Q: What does r²SCAN+D3(BJ) give for CsRbHOCl in P1 (-0.75% (001) biaxial strain)?
A: The energy relative to the unstrained cell is 0.383 meV/atom and the mean in-plane stress, positive in tension is -0.283 GPa.

Task: estimate the PBEsol result for Sn2O3 in P2_1/c (-0.75% (001) biaxial strain).
Answer: energy relative to the unstrained cell 0.993 meV/atom and mean in-plane stress, positive in tension -1.526 GPa

Q: What does r²SCAN give for CdZnTe2 in Pmc21 (+3% shear strain between [100] and [001])?
A: The energy relative to the unstrained cell is 1.347 meV/atom and the shear stress is 0.452 GPa.

Q: What does GFN1-xTB (tight binding) give for Ga2Al3P4As in Imm2 (-1.2% (010) biaxial strain)?
A: The energy relative to the unstrained cell is 2.734 meV/atom and the mean in-plane stress, positive in tension is -1.692 GPa.

Q: What does MACE-MPA-0 (machine-learned potential) give for Ba2VO4 in I4/mmm (+3% (100) biaxial strain)?
A: The energy relative to the unstrained cell is 12.36 meV/atom and the mean in-plane stress, positive in tension is 3.974 GPa.

Task: estimate the MACE-MPA-0 (machine-learned potential) result for Ba3Zr2PbO9 in P-3m1 (-1.5% (0001) biaxial strain).
Answer: energy relative to the unstrained cell 5.427 meV/atom and mean in-plane stress, positive in tension -3.740 GPa

Q: What does PBEsol+D3 give for Hg2GeSiAs4 in I-4 (uniaxial [001] strain of +1%)?
A: The energy relative to the unstrained cell is 0.323 meV/atom and the uniaxial stress, positive in tension is 0.471 GPa.

Q: What does rVV10 give for MoSTe in Cm (+3% uniaxial strain along [010])?
A: The energy relative to the unstrained cell is 7.875 meV/atom and the uniaxial stress, positive in tension is 3.561 GPa.

Task: estimate the SevenNet-0 (machine-learned potential) result for body-centered cubic Nb (+2% (001) biaxial strain).
Answer: energy relative to the unstrained cell 5.733 meV/atom and mean in-plane stress, positive in tension 2.418 GPa

Q: What does PBEsol give for BeZn2STe2 in P6_3mc (-1.5% (11-20) biaxial strain)?
A: The energy relative to the unstrained cell is 3.964 meV/atom and the mean in-plane stress, positive in tension is -1.844 GPa.

Task: estimate the PET-OMat-S (machine-learned potential) result for L12 PtPd3 in Pm-3m (under biaxial strain of -3% in the (001) plane, other dimensions fixed).
Answer: energy relative to the unstrained cell 35.66 meV/atom and mean in-plane stress, positive in tension -13.69 GPa

Task: estimate the PET-OMat-S+D3(BJ) (machine-learned potential) result for rock-salt CaO in Fm-3m (+3% uniaxial strain along [110]).
Answer: energy relative to the unstrained cell 6.790 meV/atom and uniaxial stress, positive in tension 5.327 GPa

Task: estimate the rVV10 result for InGaS3 in Cmc2_1 (-0.75% (010) biaxial strain).
Answer: energy relative to the unstrained cell 0.969 meV/atom and mean in-plane stress, positive in tension -0.900 GPa

Q: What does LDA give for BaSr2CaO4 in Cmmm (-0.8% (001) biaxial strain)?
A: The energy relative to the unstrained cell is 1.330 meV/atom and the mean in-plane stress, positive in tension is -1.642 GPa.

Q: What does BEEF-vdW give for Hf2TiN2 in R-3m (under +1.12% shear between [0001] and [1-100])?
A: The energy relative to the unstrained cell is 0.632 meV/atom and the shear stress is 1.316 GPa.

Task: estimate the PBEsol result for zinc-blende BeS in F-43m (+1.5% biaxial strain in the (001) plane).
Answer: energy relative to the unstrained cell 3.026 meV/atom and mean in-plane stress, positive in tension 2.450 GPa

Q: What does PET-MAD-S 1.6 (machine-learned potential) give for CsRbNaAlH6 in F-43m (+0.5% biaxial strain in the (001) plane)?
A: The energy relative to the unstrained cell is 0.103 meV/atom and the mean in-plane stress, positive in tension is 0.210 GPa.

Q: What does PET-OMat-S (machine-learned potential) give for TaPt8 in I4/mmm (uniaxial [100] strain of +1.6%)?
A: The energy relative to the unstrained cell is 2.504 meV/atom and the uniaxial stress, positive in tension is 3.065 GPa.

Task: estimate the GFN1-xTB (tight binding) result for MgBi2Te4 in R-3m (under +2.4% shear between [0001] and [1-100]).
Answer: energy relative to the unstrained cell 1.193 meV/atom and shear stress 0.677 GPa

Task: estimate the PBEsol result for CaV2O6 in C2/m (-1.5% (001) biaxial strain).
Answer: energy relative to the unstrained cell 1.534 meV/atom and mean in-plane stress, positive in tension -1.149 GPa

Task: estimate the PBEsol result for Tl2HgSiSe4 in I-42m (under +1.2% shear between [110] and [001]).
Answer: energy relative to the unstrained cell 0.098 meV/atom and shear stress 0.100 GPa

Q: What does r²SCAN give for Ba4PoTe3 in Pm-3m (+2.4% (001) biaxial strain)?
A: The energy relative to the unstrained cell is 11.38 meV/atom and the mean in-plane stress, positive in tension is 1.587 GPa.

Q: What does LDA give for Sc2InN3 in P-3m1 (uniaxial [0001] strain of +1%, laterally clamped)?
A: The energy relative to the unstrained cell is 1.223 meV/atom and the uniaxial stress, positive in tension is 4.014 GPa.

Task: estimate the MACE-MPA-0 (machine-learned potential) result for NiAu3 in P4/mmm (-4.5% (001) biaxial strain).
Answer: energy relative to the unstrained cell 18.98 meV/atom and mean in-plane stress, positive in tension -5.159 GPa

Q: What does PBEsol give for YScInN3 in P3m1 (-0.75% (10-10) biaxial strain)?
A: The energy relative to the unstrained cell is 1.788 meV/atom and the mean in-plane stress, positive in tension is -2.934 GPa.

Q: What does r²SCAN give for SnSiGe2 in P3m1 (+4.5% uniaxial strain along [1-100])?
A: The energy relative to the unstrained cell is 16.70 meV/atom and the uniaxial stress, positive in tension is 4.741 GPa.

Q: What does r²SCAN give for 2-MnP4 in P-1 (-2% biaxial strain in the (010) plane)?
A: The energy relative to the unstrained cell is 15.27 meV/atom and the mean in-plane stress, positive in tension is -8.802 GPa.

Q: What does PBEsol give for Ba6Sr2MgCa3 in Imm2 (uniaxial [100] strain of +0.75%)?
A: The energy relative to the unstrained cell is 0.068 meV/atom and the uniaxial stress, positive in tension is 0.084 GPa.

Task: estimate the PBEsol result for YSc5WO12 in P1 (under biaxial strain of +2% in the (001) plane, other dimensions fixed).
Answer: energy relative to the unstrained cell 11.01 meV/atom and mean in-plane stress, positive in tension 7.275 GPa

Task: estimate the GFN1-xTB (tight binding) result for InGa6P7 in Imm2 (+1.6% biaxial strain in the (001) plane).
Answer: energy relative to the unstrained cell 3.721 meV/atom and mean in-plane stress, positive in tension 1.609 GPa

Task: estimate the r²SCAN-L result for SnSiO4 in Cmmm (+4.5% shear strain between [001] and [010]).
Answer: energy relative to the unstrained cell 5.024 meV/atom and shear stress 3.598 GPa

Q: What does PBEsol give for BaCu2GeSe4 in I222 (+1.5% (001) biaxial strain)?
A: The energy relative to the unstrained cell is 2.496 meV/atom and the mean in-plane stress, positive in tension is 1.065 GPa.